| Compound | Symmetry | Case | Functional | Remark | Quadrupole coupling eQVzz/h of ⁷³Ge [MHz] | Net spin on the atom (in its Voronoi cell) [electrons] |
|---|---|---|---|---|---|---|
| rutile GeO2 | P42/mnm | oxygen vacancy defect next to a germanium vacancy defect (VO–VGe), charge -1, spin 1/2, about Cs symmetry, nucleus: Ge with 6 O at 1.75 to 1.99 Å, 4.3 Å from the atom with the most spin | DD-PBE0 on HSE06 geometries | - | 25.4 | -0.001 |
| alpha-quartz SiO2 | - | oxygen vacancy defect next to silicon-site germanium (VO–GeSi), charge +1, spin 1/2, about C1 symmetry, nucleus: Ge with 3 O at 1.75 Å, part of the defect and with the most spin | PBEsol on HSE06 geometries | this charge is never the stable one | 13.2 | 0.603 |
| α-Al2O3 | R-3c | aluminum-site germanium (GeAl), charge 0, spin 1/2, about C3 symmetry, nucleus: Ge with 6 O at 1.97 to 2.12 Å, part of the defect and with the most spin | PBEsol on HSE06 geometries | this charge is never the stable one | -12.2 | 0.362 |